Q: What does r2SCAN+U give for MnGa2F6 (space group C2/c)?
A: The highest phonon frequency is 634 cm-1, the highest longitudinal phonon frequency at gamma is 631 cm-1, the mean phonon frequency is 259 cm-1, the Debye temperature of the mean phonon frequency is 496 K, the widest phonon gap is 128 cm-1 and the zero point energy is 48.1 meV/atom.